Computed values

Q: What does LDA give for SnSiO4 in Pc (+1% biaxial strain in the (001) plane)?
A: The ΔE vs. the undeformed cell is 0.325 meV per atom and the average of the two in-plane principal stresses (tension taken as positive) is 0.623 GPa.